Simulation summary

Calculations on Al2 Bi1 In1 Se6 [C2/c] with r2SCAN+rVV10 shifted to the HSE06 gap yield a computed absorption onset energy minus bandgap of 0.45 eV, an energy at which direct absorption first reaches 10 per micrometre of 2.31 eV, a direct absorption coefficient at 589 nm of 1.2 per μm and a photovoltaic efficiency limit of a 0.5 μm film from direct optical transitions of 15.4 %.
With DFT-HSE06, we obtain for monoclinic hafnium tetrafluoride a computed electronic band gap of 7.79 eV.
With DFT-r2SCAN, we obtain for C2 Ge1 Hf4 Zn1 [P6̄m2] an imaginary part of the interband dielectric function at 3 eV of 11 and an imaginary part of the interband dielectric function at 5 eV of 7.3.
Calculations on Y2Co2Sn2C [C2/m] with DFT-HSE06 yield a computed electronic band gap of 0.00 eV.